Crystal	Symmetry	System	Functional	Result
Y₂Pt₄AgAl₃	P-4m2, no. 115	zinc atom occupying an aluminum lattice site (8-fold site), 6.67% Zn	r2SCAN	lattice constant a 4.057 Å; c 11.27 Å; mean distance between the dopant and its 8 nearest neighbours 2.803 Å; change in average atomic volume -0.061 %
Hf₆PtBi	Pm-3, no. 200	-	HSE06	DOS within ~0.4 eV of EF 0.592 states/eV per atom
Ti₆Co₇	R-3m, no. 166	-	MACE-MPA-0 (machine-learned potential)	atomic volume 13.1 Å³/atom
Ti₂SbTe₂	R-3m, no. 166	2D sheet, 3 layers	r2SCAN+D3(BJ)	mean nearest-neighbor separation 2.764 Å; distance between the outermost atomic planes 26.28 Å; mean interlayer d-spacing 9.825 Å
AgIBr2	C2/m	(100) surface, 7.4 Å film	PBEsol	electron affinity (EA) 4.95 eV
TaNb₄Ga₃	I4/mcm, no. 140	(101)-oriented surface, 11.3 Å film	GAM	workfunction 3.90 eV
Al₂PBi	I-42d, no. 122	tellurium atom occupying a phosphorus lattice site, 1 in 8	PBEsol	ΔE_sub 1.10 eV
WRuCo₂	P4/mmm, no. 123	neutral cobalt vacancy, 32-atom cell	PBEsol	DOS within ~0.4 eV of EF 0.915 states/eV per atom
La₈AgCu₂	C2/m, no. 12	(010)-oriented surface, 7.7 Å film	r2SCAN	workfunction 2.90 eV
HfPdNiAl	P-6m2, no. 187	-	r2SCAN	atomic volume 15.6 Å³/atom
LaAlSe₃	C2/m, no. 12	arsenic atom occupying a selenium lattice site (next to 2 Al), 1 in 18	vdW-DF-C09	total spin moment per cell 0.998 Bohr magnetons; largest on-site spin moment 0.407 Bohr magnetons
K₂PdF₆	P-3m1, no. 164	nickel atom occupying a palladium lattice site, 1 in 6	PBEsol	ΔE_sub -0.78 eV
KNaPb₂Br₆	R3, no. 146	-	HSE06	calculated max. energy gap near EF 3.456 eV; calculated energy of the lowest unoccupied state relative to the highest occupied state 3.456 eV
HfZrCSb	P-3m1, no. 164	(11-20)-oriented surface, 5.1 Å film	PBEsol	surface formation energy 1.99 J/m^2
CoCr₂Se₄	C2/m, no. 12	(110)-oriented surface, 10.2 Å film	HISS	largest on-site spin moment 3.275 Bohr magnetons
SrRhCoSi₂	I-4m2, no. 119	(100)-oriented surface, 8.0 Å film	LDA	workfunction 4.09 eV